{"compound": "(100) HgGeSe surface", "space_group": "P21/m, no. 11", "system": "7.9 Å thick film", "method": "r2SCAN meta-GGA", "remark": "doubtful: this method may have relaxed the cell to another structure than the given one", "electron affinity (EA) [eV]": 3.9}
{"compound": "Cs2SeCl6", "space_group": "Fm-3m", "system": "(110) surface, 7.3 Å film", "method": "MS0", "electron affinity (EA) [eV]": 3.5}
{"compound": "(110) BiAlS2 surface", "space_group": "P2/c, no. 13", "system": "9.6 Å thick film", "method": "HSE06 hybrid DFT", "electron affinity (EA) [eV]": 4.6}
{"compound": "(11-20) AlCuSe2 surface", "space_group": "R3m, no. 160", "system": "7.9 Å thick film", "method": "HSE06 hybrid DFT", "electron affinity (EA) [eV]": 3.9}
{"compound": "(100) SbAlTe3 surface", "space_group": "P-1, no. 2", "system": "8.1 Å thick film", "method": "r2SCAN meta-GGA", "electron affinity (EA) [eV]": 4.1}
{"compound": "GaI2", "space_group": "C2", "system": "(100) surface, 12.4 Å film", "method": "r2SCAN meta-GGA", "electron affinity (EA) [eV]": 3.9}
{"compound": "(100) zircon-type VTmO4 surface", "system": "3.5 Å thick film", "method": "HSE06 hybrid DFT", "electron affinity (EA) [eV]": 3.3}
{"compound": "InSiTe3", "space_group": "P-31m", "system": "sheet, 1 layer", "method": "r²SCAN+D4", "electron affinity (EA) [eV]": 4.3}
{"compound": "(11-20) ordered Cd0.8Hg0.2S0.8Se0.2 surface", "space_group": "R3m, no. 160", "system": "8.3 Å thick film", "method": "r2SCAN meta-GGA", "electron affinity (EA) [eV]": 4.3}
{"compound": "(001) NbSr2N3 surface", "space_group": "C2/c, no. 15", "system": "12.5 Å thick film", "method": "r²SCAN+SOC", "electron affinity (EA) [eV]": 1.8}
{"compound": "(100) ordered SrMg0.5Zn0.5Bi2 surface", "space_group": "I-4m2, no. 119", "system": "4.5 Å thick film", "method": "DFT (PBEsol)", "electron affinity (EA) [eV]": 3.7}
{"compound": "Sr4PbSe5", "space_group": "I4/m", "system": "(100) surface, 14.7 Å film", "method": "DFT (PBEsol)", "electron affinity (EA) [eV]": 2.4}
{"compound": "(11-20) AlZnAsSe surface", "space_group": "R3m, no. 160", "system": "6.0 Å thick film", "method": "TASK", "electron affinity (EA) [eV]": 3.9}
{"compound": "Y2CI2", "system": "freestanding sheet", "method": "HISS", "electron affinity (EA) [eV]": 4.4}
{"compound": "(100) ordered CuIn0.5Al0.5Te2 surface", "space_group": "I-4, no. 82", "system": "9.1 Å thick film", "method": "HSE06 hybrid DFT", "electron affinity (EA) [eV]": 3.5}
{"compound": "(100) ZnBeS2 surface", "space_group": "Pmn21, no. 31", "system": "10.8 Å thick film", "method": "HSE06 hybrid DFT", "electron affinity (EA) [eV]": 2.8}